DFT results

ordered W0.75Mo0.25Si2 [C2/m, no. 12], under uniaxial strain of +1.5% in the [010] direction by PBEsol => maximum first-shell Si–neighbour separation r_max 2.637 Å, mean ε_trans -0.279 %
Ta4Ti3C7 [Cm, no. 8], biaxially strained by -2% in the (001) plane by SevenNet-0 (machine-learned potential) => E_strain 12.41 meV atom⁻¹, average of the two in-plane principal stresses (tension taken as positive) -9.479 GPa
ordered TiTe1.5S0.5, free-standing 2D crystal, isotropic in-plane strain of +1.5% by PBE => workfunction 5.06 eV
BePr3PS4 [P-43m] by PBEsol => mean atomic volume 23.5 A^3/atom
LiYAuP2 [Pmmm] by PET-OMAD-S (machine-learned potential) => lowest ω_opt(Γ) (< 0 if imaginary) 77.06 cm^-1
GaBS2 [P-6m2, no. 187], biaxially strained by +1.2% in the (0001) plane by rev-vdW-DF2 => ε⊥ (normal to the (0001) plane) -0.391 %
InAgO [C2/m] by PBE => mean atomic volume 19.6 A^3/atom
Na4CuPdF8 [P-1, no. 2], biaxially strained by -0.8% in the (100) plane by MACE-MPA-0 (machine-learned potential) => E_strain 0.308 meV atom⁻¹, average of the two in-plane principal stresses (tension taken as positive) -0.440 GPa
Nb2W3C2N3 [P-6m2], +2% biaxial strain in the (0001) plane by r2SCAN => theoretical E_gap 0.00 eV
NiCu2Al [R-3m, no. 166], under uniaxial strain of +0.75% in the [0001] direction by EAM (force field) => mean atomic volume 12.8 A^3/atom
Mn2P2O7 [P2_1/c, no. 14], biaxially strained by +0.8% in the (001) plane by HSE06 (remark: not the ground state) => largest on-site spin moment 4.607 μB
KBiZr2O6 [Pmm2], at 7.5 GPa by HSE06@PBE => theoretical lowest direct band-gap energy E_dir 5.332 eV